DFT results

Q: What does r2SCAN+rVV10 give for Fm-3m Ni(100) on P213 RuSi(100)?
A: The shortest distance across is 2.25 Å and the interface dipole is 0.48 eV.

Task: estimate the r2SCAN+rVV10 result for cubic C (111) on CaCd2As2 (0001).
Answer: shortest distance across 2.15 Å